{"compound": "HfNiAl", "space_group": "P-62m", "system": "r2SCAN structure", "method": "r2SCAN meta-GGA", "⟨vF⟩ [×10⁵ m/s]": 4.44}
{"compound": "amorphous In-Ga-Zn oxide (In:Ga:Zn = 2:1:1)", "system": "O atom (bonded to 2 In and 1 Zn; to 2 In and 2 Zn without the defect; 3.50 Å from the defect) at an O vacancy (charge 0; the missing O was bonded to 2 In and 2 Zn; nearest metals Zn at 1.6 Å, In at 1.9 Å, In at 2.2 Å, Zn at 2.4 Å and In at 3.5 Å)", "method": "LAK on r²SCAN geometries", "remark": "such values missed their lab check; a learned potential made the glass", "NQCC C_Q for ¹⁷O [MHz]": -5.05}